According to r2SCAN, V6FeRu5 (space group Immm, no. 71) has a principal component of the electric field gradient at the iron site of 0.67 ×10²¹ V/m² and an asymmetry parameter η of the Fe EFG tensor of 0.64. According to r2SCAN, ErScO2Se (space group P2_1/m, no. 11) has a principal component of the electric field gradient at the scandium site of 4.05 ×10²¹ V/m², an asymmetry parameter η of the Sc EFG tensor of 0.57, an abs(CQ) for Sc of 21.5 MHz, a highest zero-field quadrupole resonance frequency of the Sc nuclei of 4.46 MHz, a principal component of the electric field gradient at the selenium site of 4.22 ×10²¹ V/m² and an asymmetry parameter η of the Se EFG tensor of 0.67. At the r²SCAN+rVV10 level, C6H10AuCl (space group P4_1, no. 76) shows a principal component of the electric field gradient at the chlorine site of 17.2 ×10²¹ V/m², an asymmetry parameter η of the Cl EFG tensor of 0.16, an abs(CQ) for Cl of 34.0 MHz and a highest zero-field quadrupole resonance frequency of the Cl nuclei of 17.1 MHz. According to r2SCAN, Ti3VMn2 (space group P4/mmm, no. 123) has a principal component of the electric field gradient at the vanadium site of 1.61 ×10²¹ V/m², an asymmetry parameter η of the V EFG tensor of 0.00, an abs(CQ) for V of 2.02 MHz, a highest zero-field quadrupole resonance frequency of the V nuclei of 0.434 MHz, a principal component of the electric field gradient at the manganese site of -1.43 ×10²¹ V/m² and an asymmetry parameter η of the Mn EFG tensor of 0.00. According to r2SCAN, LaZrGe (space group I4/mmm, no. 139) has a principal component of the electric field gradient at the lanthanum site of 0.08 ×10²¹ V/m², an asymmetry parameter η of the La EFG tensor of 0.00, an abs(CQ) for La of 0.418 MHz, a highest zero-field quadrupole resonance frequency of the La nuclei of 0.090 MHz, a principal component of the electric field gradient at the zirconium site of 5.34 ×10²¹ V/m² and an asymmetry parameter η of the Zr EFG tensor of 0.25. At the r²SCAN+U level, K2BaMnV2O8 (space group P-3m1, no. 164) shows a principal component of the electric field gradient at the potassium site of -0.086 ×10²¹ V/m², an asymmetry parameter η of the K EFG tensor of 0.00, an abs(CQ) for K of 0.126 MHz, a highest zero-field quadrupole resonance frequency of the K nuclei of 0.063 MHz, a principal component of the electric field gradient at the barium site of -16.5 ×10²¹ V/m² and an asymmetry parameter η of the Ba EFG tensor of 0.00. According to r2SCAN, La2Au4SnBi (space group P-3m1, no. 164) has a principal component of the electric field gradient at the bismuth site of -42.4 ×10²¹ V/m², an asymmetry parameter η of the Bi EFG tensor of 0.00, an abs(CQ) for Bi of 433 MHz and a highest zero-field quadrupole resonance frequency of the Bi nuclei of 72.1 MHz. According to r²SCAN+rVV10, AuSn3Te2 (space group I4/mmm) has a principal component of the electric field gradient at the tellurium site of -1.14 ×10²¹ V/m² and an asymmetry parameter η of the Te EFG tensor of 0.00. At the r2SCAN level, Ti2Ni9Pd (space group P4/mmm, no. 123) shows a principal component of the electric field gradient at the titanium site of -0.02 ×10²¹ V/m², a principal component of the electric field gradient at the palladium site of -1.50 ×10²¹ V/m², an asymmetry parameter η of the Pd EFG tensor of 0.00, an abs(CQ) for Pd of 23.9 MHz and a highest zero-field quadrupole resonance frequency of the Pd nuclei of 7.17 MHz. At the r2SCAN level, HfPd6Bi (space group P4/mmm, no. 123) shows a principal component of the electric field gradient at the hafnium site of 1.14 ×10²¹ V/m², an asymmetry parameter η of the Hf EFG tensor of 0.00, an abs(CQ) for Hf of 93.2 MHz, a highest zero-field quadrupole resonance frequency of the Hf nuclei of 20.0 MHz, a principal component of the electric field gradient at the bismuth site of 11.7 ×10²¹ V/m² and an asymmetry parameter η of the Bi EFG tensor of 0.00. According to r2SCAN, Mg4AgGa2 (space group Cmmm, no. 65) has a principal component of the electric field gradient at the silver site of 0.98 ×10²¹ V/m², an asymmetry parameter η of the Ag EFG tensor of 0.61, a principal component of the electric field gradient at the gallium site of 2.37 ×10²¹ V/m², an asymmetry parameter η of the Ga EFG tensor of 0.36, an abs(CQ) for Ga of 9.78 MHz and a highest zero-field quadrupole resonance frequency of the Ga nuclei of 5.00 MHz. According to r²SCAN+rVV10, C11H20PPd (space group P-1, no. 2) has a principal component of the electric field gradient at the phosphorus site of -7.72 ×10²¹ V/m² and an asymmetry parameter η of the P EFG tensor of 0.14.